First-principles data

- aminated (001) surface of monoclinic HfO2 with 3.8 bridging NH2 and 3.8 bridging OH groups per nm², surface Hf atom (bonded to 6 O, and to O of the adsorbate; 1.6 Å below the adsorbate-free surface's top heavy atom) beside reacted H2O (split into OH (on Hf) and H (on N)), adsorbed at an areal density of 0.95/nm²: r2SCAN+rVV10 (remark: the surface is metastable, as it has a lower form; other products may be lower) minimum Hf–O bond length 2.04 angstrom, Hf-O bond length (max) 2.27 angstrom, Hf–O bond length to the adsorbate 2.21 angstrom